InGaAl₂N₄ (P4̄2m), under biaxial strain of +1.6% in the (110) plane; DFT (PBEsol); lowest optical-branch frequency at the BZ center (negative for an imaginary mode) 153.6 1/cm; orientation-averaged phonon thermal conductivity at 300 K 73.63 W/(m·K); lattice thermal conductivity perpendicular to the c axis at 300 K 79.98 W/(m·K); lattice thermal conductivity in the c direction at 300 K 60.92 W/(m·K); Tr(κL)/3 at 300 K with zero isotopic mass variance 74.90 W/(m·K)
Ta₆Nb (R3̄); HSE06 hybrid DFT; lowest optical-branch frequency at the BZ center (negative for an imaginary mode) 74.03 1/cm
VAg₂ (Cmcm); r2SCAN meta-GGA (remark: not the ground state; doubtful); lowest optical-branch frequency at the BZ center (negative for an imaginary mode) 74.37 1/cm
K2PbSTe (P21/m), +1.2% shear strain between [100] and [010]; DFT (PBEsol); lowest optical-branch frequency at the BZ center (negative for an imaginary mode) 35.32 1/cm; average electronic part of the relative permittivity 5.661; direction-averaged n(0) 2.379
ordered Cd₀.₂₅Hg₀.₇₅Te (I4̄2m), at 1 GPa; DFT-LDA; lowest optical-branch frequency at the BZ center (negative for an imaginary mode) 18.12 1/cm
delta′-NbN (P63/mmc), +1% biaxial strain in the (11-20) plane; DFT (PBEsol); lowest optical-branch frequency at the BZ center (negative for an imaginary mode) 169.9 1/cm
InGe₂ (C2/m); DFT-LDA; lowest optical-branch frequency at the BZ center (negative for an imaginary mode) 46.43 1/cm
Br2ICl (C2/m), +3% biaxial strain in the (001) plane, other dimensions held; rVV10 (remark: doubtful: it relaxed to a cell whose proportions differ from the given one's by over 8%); lowest optical-branch frequency at the BZ center (negative for an imaginary mode) 23.52 1/cm
Zn₂Ga₃InO₈ (R3̄m); r2SCAN meta-GGA; lowest optical-branch frequency at the BZ center (negative for an imaginary mode) 105.7 1/cm; average electronic part of the relative permittivity 3.966; direction-averaged n(0) 1.992; ne − no 0.034
CuIr3 (Cmmm), +1.2% uniaxial strain along [100]; PET-OMat-S (machine-learned potential); lowest optical-branch frequency at the BZ center (negative for an imaginary mode) 42.22 1/cm
HfRu₄Pt (F4̄3m), in the unit cell of HfCo₄Pt; DFT (PBEsol); lowest optical-branch frequency at the BZ center (negative for an imaginary mode) -112.1 1/cm
MgAuIn (F4̄3m); HSE06 hybrid DFT; lowest optical-branch frequency at the BZ center (negative for an imaginary mode) 124.2 1/cm
TaAu (P4/mmm), in the unit cell of TaPt; HSE06 hybrid DFT; lowest optical-branch frequency at the BZ center (negative for an imaginary mode) 127.1 1/cm
InGeS₃ (P3̄1m); r2SCAN+D3(BJ); lowest optical-branch frequency at the BZ center (negative for an imaginary mode) 41.96 1/cm; orientation-averaged phonon thermal conductivity at 300 K 4.725 W/(m·K); lattice thermal conductivity perpendicular to the c axis at 300 K 4.815 W/(m·K); lattice thermal conductivity in the c direction at 300 K 4.546 W/(m·K); Tr(κL)/3 at 300 K with zero isotopic mass variance 4.767 W/(m·K)
CeCuOS (P4/nmm); MACE-MPA-0 (machine-learned potential); lowest optical-branch frequency at the BZ center (negative for an imaginary mode) 64.89 1/cm
Y₂Sc₂AlN₅ (R3m), ε = +2% along [11̄00], all other strain components zero; DFT (PBEsol); lowest optical-branch frequency at the BZ center (negative for an imaginary mode) 99.25 1/cm